PBEsol gives Ti2SiGe3 (C222) (+2% biaxial strain in the (001) plane) (remark: doubtful: the average over energy may be far from the value at the Fermi level itself, and can even change the other way) a N(E) within ~0.4 eV of EF of 0.364 states/eV per atom. PBEsol gives RuCo3NiSi10 (Imm2) a N(E) within ~0.4 eV of EF of 0.362 states/eV per atom. r2SCAN+rVV10 gives B3N2Sb (C2/m) a N(E) within ~0.4 eV of EF of 0.090 states/eV per atom. LDA gives InLi3O2 (Cmme) (remark: doubtful: it relaxed to a cell whose proportions differ from the given one's by over 8%) a N(E) within ~0.4 eV of EF of 0.166 states/eV per atom. LAK predicts that RuCo2PdSi8 (P4/mmm) has a N(E) within ~0.4 eV of EF of 0.300 states/eV per atom. r2SCAN+SOC predicts that Ba3Au2 (R-3) (biaxial ε∥ = -2%, (0001) plane) has a N(E) within ~0.4 eV of EF of 0.824 states/eV per atom. PBEsol predicts that HfNbSi2O8 (P2) (uniaxially strained by -1.2% along [100]) (remark: doubtful: the average over energy may be far from the value at the Fermi level itself, and can even change the other way) has a N(E) within ~0.4 eV of EF of 0.308 states/eV per atom. LAK predicts that ordered In1.5Al1.5N2As (P3m1) (biaxial ε∥ = -1.5%, (0001) plane) has a N(E) within ~0.4 eV of EF of 0.052 states/eV per atom. LDA gives La3Fe2AlO9 (Cmmm) a N(E) within ~0.4 eV of EF of 0.300 states/eV per atom, a spin polarization around the Fermi energy of -57.33 % and a maximum local spin moment of 2.855 Bohr magnetons. PBEsol gives MgCo6Si6 (P6/mmm) (in the MgCo6Ge6 lattice) a N(E) within ~0.4 eV of EF of 0.572 states/eV per atom. LDA gives NiO (Cmce) (in the SnO lattice) a N(E) within ~0.4 eV of EF of 1.018 states/eV per atom, a spin polarization around the Fermi energy of -90.67 % and a maximum local spin moment of 1.446 Bohr magnetons. Measurements on unstrained NiO (phase not stated) find an ordered moment of 1.9 μB (for Ni, antiferromagnetic ordered phase). PBEsol predicts that monoclinic CoSb2 (biaxial ε∥ = +2%, (001) plane) has a N(E) within ~0.4 eV of EF of 0.302 states/eV per atom, an E(ε) − E(0) of 11.56 meV per atom and an average in-plane stress (tensile positive) of 4.691 GPa. r2SCAN+rVV10 gives Zr2Si4C5Ge (P3m1) a N(E) within ~0.4 eV of EF of 0.111 states/eV per atom. PBE gives RuMo3Si8 (Cmmm) a N(E) within ~0.4 eV of EF of 0.350 states/eV per atom. PBEsol predicts that Fe6CoNi5 (P4/mmm) (biaxial ε∥ = +3%, (001) plane) (remark: doubtful: the average over energy may be far from the value at the Fermi level itself, and can even change the other way) has a N(E) within ~0.4 eV of EF of 0.900 states/eV per atom. PBEsol predicts that Ta3VC4 (P21/m) (+2% biaxial strain in (001), no Poisson relaxation) has a N(E) within ~0.4 eV of EF of 0.399 states/eV per atom, an E(ε) − E(0) of 19.37 meV per atom and an average in-plane stress (tensile positive) of 14.31 GPa. LAK gives WRu3O8 (R-3) a N(E) within ~0.4 eV of EF of 0.552 states/eV per atom. r2SCAN gives HfWTi2O8 (Pmm2) (+0.75% biaxial strain in the (001) plane) a N(E) within ~0.4 eV of EF of 0.139 states/eV per atom. PBE gives CoNi3Si8 (R-3m) (+3.38% [1-100]/[11-20] shear strain) a N(E) within ~0.4 eV of EF of 0.236 states/eV per atom, an E(ε) − E(0) of 3.339 meV per atom and a shear component of the stress tensor of 2.430 GPa. PBE predicts that RbLuAg8Sb4 (C2/m) has a N(E) within ~0.4 eV of EF of 0.219 states/eV per atom. PBEsol predicts that Nb3MoO8 (C222) (uniaxially strained by +0.75% along [001]) has a N(E) within ~0.4 eV of EF of 0.168 states/eV per atom, an E(ε) − E(0) of 0.416 meV per atom and a uniaxial stress (tension positive) of 1.751 GPa. PBEsol predicts that HfTi6N7 (I4/mmm) (biaxial ε∥ = -1%, (001) plane) has a N(E) within ~0.4 eV of EF of 0.394 states/eV per atom, an E(ε) − E(0) of 4.352 meV per atom and an average in-plane stress (tensile positive) of -7.547 GPa. PW91 predicts that ZrTaF6 (Fm-3m) has a N(E) within ~0.4 eV of EF of 0.749 states/eV per atom. PBE predicts that Ti2TaRh6Pt3 (Pmm2) (in the Ti2TaCo6Pt3 lattice) has a N(E) within ~0.4 eV of EF of 0.455 states/eV per atom. PBEsol gives Au2AgSn3 (R-3c) (in the Au2CuSn3 lattice) a N(E) within ~0.4 eV of EF of 0.344 states/eV per atom. PBEsol gives Zr5TiN6 (C2/m) a N(E) within ~0.4 eV of EF of 0.361 states/eV per atom. PBEsol predicts that CrMnNi2As2 (P-62m) (biaxial ε∥ = +1%, (0001) plane) has a N(E) within ~0.4 eV of EF of 0.639 states/eV per atom, a spin polarization around the Fermi energy of -10.78 %, a maximum local spin moment of 2.968 Bohr magnetons, an E(ε) − E(0) of 1.646 meV per atom and an average in-plane stress (tensile positive) of 2.147 GPa. PBE gives CoCrO4 (Cmcm) a N(E) within ~0.4 eV of EF of 0.464 states/eV per atom, a spin polarization around the Fermi energy of 30.96 % and a maximum local spin moment of 0.337 Bohr magnetons. MS2 predicts that TaNb2W3C5 (Cm) has a N(E) within ~0.4 eV of EF of 0.383 states/eV per atom. r2SCAN gives LuScMn4O8 (C2/m) (remark: not the ground state) a N(E) within ~0.4 eV of EF of 0.231 states/eV per atom, a spin polarization around the Fermi energy of 99.96 % and a maximum local spin moment of 3.675 Bohr magnetons. PBEsol predicts that gamma-Nb5Si3 (biaxial ε∥ = -1%, (11-20) plane) (remark: doubtful: the average over energy may be far from the value at the Fermi level itself, and can even change the other way) has a N(E) within ~0.4 eV of EF of 0.686 states/eV per atom. LDA (VWN) predicts that NbW3S7Se (P3m1) has a N(E) within ~0.4 eV of EF of 0.191 states/eV per atom.